Simulation summary

With r2SCAN+rVV10, we obtain for C4H6N2O [C2/c] an electrons per atom (filled shells, N 2p) of 3.6 and a band centre from the valence band top (filled shells, N 2p) of -4.72 eV.